First-principles data

Formula & Space group & Theory & Remark & ΔH$_f$ [eV/atom] \\
\hline
Au3Ag7 & C2/m & r2SCAN & - & -0.07 \\
TiSTe & P2/m & rMS-RPBEl & doubtful: it includes the strain energy of another functional's geometry & -0.98 \\
AlBa$_2$Zn & R3m & PET-MAD-S 1.6 (machine-learned potential) & - & -0.21 \\
Nb$_{2}$Ir$_{2}$GaBi & I$\bar{4}$2d, No. 122 & LDA & doubtful: it includes the strain energy of another functional's geometry & -0.36 \\
FGaS & P3m1 & SevenNet-l3i5+D3(BJ) (machine-learned potential) & - & -1.52 \\
Hf$_4$N$_7$TiZr$_2$ & R3m & r2SCAN & - & -1.90 \\
C$_4$HfSi$_2$Ta & P3m1 & HSE06 & doubtful: it includes the strain energy of another functional's geometry & -0.06 \\
Zr3VO & Cmcm & r2SCAN & - & -1.17 \\